We ran r2SCAN on H at a vacancy trap on the Rh sublattice of cubic RhAl (Pm-3m) (H coordination: 1 Rh + 4 Al) and found that its shortest hydrogen-rhodium distance is 1.64 Å, its shortest hydrogen-aluminum distance is 2.10 Å and its H–vacancy distance (vacancy on the nearest ideal Rh site) is 1.34 Å.